First-principles data

SnGe5C2 in Cmm2, at 2 GPa by r2SCAN → volume 17.8 Å³ per atom
Bi4Au3AgCa2Ba2 in Cm, No. 8 by PBEsol → density of states within about 0.4 eV of the Fermi level 0.159 states/eV per atom, energy of mixing from BaCaAu2Bi2 and BaCaAg2Bi2 in the P-3m1 structure -1.322 meV/atom
MgAlPSe in R3m by PBEsol → hole mass (harmonic mean over directions) 0.375 m_e, shear modulus (Hill average) 26.62 GPa, Young's modulus (Hill average) 70.21 GPa, elastic constant C11 109.4 GPa, elastic constant C12 44.34 GPa
Hf3ZrTi2Au3Cu3 in Cmm2 by BEEF-vdW → density of states within about 0.4 eV of the Fermi level 0.565 states/eV per atom, energy of mixing from HfTiAuCu and HfZrAuCu in the P4mm structure 8.568 meV/atom
Cs2Ta2TeSSe4 in P1, on the lattice of Cs2V2TeSSe4 by PET-MAD-S 1.6 (machine-learned potential) → lowest optical phonon at the zone centre (negative if imaginary) 40.55 cm⁻¹
PbGeCl2I2 in P-1, No. 2 by rVV10 → bulk modulus 16 GPa
Bi6O8S in R-3 by optPBE-vdW → energy of formation -1.27 eV per atom
Ti4AgZn in P4/mmm by MACE-MPA-0 (machine-learned potential) (remark: doubtful: it relaxed to a cell whose proportions differ from the given one's by over 8%) → shear modulus (Hill average) 42.55 GPa, Young's modulus (Hill average) 113.6 GPa, elastic constant C11 194.3 GPa, elastic constant C12 56.58 GPa, elastic constant C13 99.60 GPa, elastic constant C33 132.2 GPa
SnNa2O3 in C2/c, No. 15 by r2SCAN → energy of formation -1.82 eV per atom [observed: SnNa2O3 (phase not stated): formation enthalpy -1.99 eV/atom (298 K)]
AgBiSrSe3 in Cmcm, No. 63 by MACE-MPA-0 (machine-learned potential) (remark: without LO-TO splitting) → top optical phonon 154 cm⁻¹
MAX-phase GaMo2C by PBEsol → volume 13.0 Å³ per atom
MgCd4SeTe4 in I-4m2, No. 119 by HSE06 → energy of formation -0.71 eV per atom
CdZn2HgSSe3 in Cm, No. 8, (001) biaxial strain, ε = -0.75% by r2SCAN → volume 24.7 Å³ per atom
In3BSbAs3 in R3m, No. 160 by PET-OMat-S (machine-learned potential) → volume 26.8 Å³ per atom
Zr2Si in I4/mcm, +1.6% biaxial strain in the (001) plane by SCAN → density of states within about 0.2 eV of the Fermi level 0.444 states/eV per atom
CuAgLa2Si2 in P-6m2, No. 187 by PET-OMat-S (machine-learned potential) → energy of formation -0.58 eV per atom
MoHf2 in I4/mmm, No. 139 by r2SCAN → volume 19.8 Å³ per atom
PbHf2N in P6_3/mmc, No. 194 by HSE06 → volume 17.2 Å³ per atom
InCoPdSc in F-43m, No. 216 by HSE06 → energy of formation -0.78 eV per atom
GaRu5 in Cmmm, No. 65 by r2SCAN → bulk modulus 270 GPa
AgAu2W in P4/mmm, No. 123 by vdW-DF3-opt1 → density of states within about 0.2 eV of the Fermi level 0.570 states/eV per atom, mean Fermi velocity 5.277 10⁵ m/s
La2Sc in I4/mmm, No. 139 by vdW-DF3-opt2 → volume 31.6 Å³ per atom
Cu3CaGe in P4mm, No. 99 by r2SCAN → density of states within about 0.2 eV of the Fermi level 0.392 states/eV per atom, Drude plasma energy (mean over directions) 6.309 eV, Drude plasma energy (in the basal plane) 5.536 eV, Drude plasma energy (along c) 7.622 eV, resistivity times mean free path, ρλ (mean over directions) 10.40 10⁻¹⁶ Ω m², resistivity times mean free path, ρλ (in the basal plane) 12.78 10⁻¹⁶ Ω m²
ZrMg3 in P4/mmm, No. 123 by LDA → volume 21.1 Å³ per atom